DFT results

When Sc2MgPd4Sn (space group R-3m) is calculated with r²SCAN, the width of the energy range where the principal components of Re ε differ in sign is 0.00 eV and the mean imaginary dielectric constant ε₂ due to interband transitions at wavelengths of 800 to 2500 nm is 39.

When Y₄RuIn₂ (space group C2/m, #12) is calculated with r²SCAN, the width of the energy range where the principal components of Re ε differ in sign is 0.00 eV and the mean imaginary dielectric constant ε₂ due to interband transitions at wavelengths of 800 to 2500 nm is 33.

We ran r²SCAN on Co₂Ni₃ (space group R-3m, #166) and found that its width of the energy range where the principal components of Re ε differ in sign is 0.00 eV and its mean imaginary dielectric constant ε₂ due to interband transitions at wavelengths of 800 to 2500 nm is 36.

We ran r²SCAN on PuIn (space group P4/mmm, #123) and found that its width of the energy range where the principal components of Re ε differ in sign is 0.00 eV and its mean imaginary dielectric constant ε₂ due to interband transitions at wavelengths of 800 to 2500 nm is 51.

When SrMg₅Au₂ (space group Immm, #71) is calculated with r²SCAN, the width of the energy range where the principal components of Re ε differ in sign is 0.00 eV and the mean imaginary dielectric constant ε₂ due to interband transitions at wavelengths of 800 to 2500 nm is 37.

When ScCu (space group Cmcm, #63) is calculated with r²SCAN, the width of the energy range where the principal components of Re ε differ in sign is 0.00 eV and the mean imaginary dielectric constant ε₂ due to interband transitions at wavelengths of 800 to 2500 nm is 47.

When La3Pd2Cu4 (space group C2/m) is calculated with r²SCAN, the width of the energy range where the principal components of Re ε differ in sign is 0.00 eV and the mean imaginary dielectric constant ε₂ due to interband transitions at wavelengths of 800 to 2500 nm is 34.

When Ca2NiRhZn (space group Imm2) is calculated with r²SCAN, the width of the energy range where the principal components of Re ε differ in sign is 0.00 eV and the mean imaginary dielectric constant ε₂ due to interband transitions at wavelengths of 800 to 2500 nm is 27.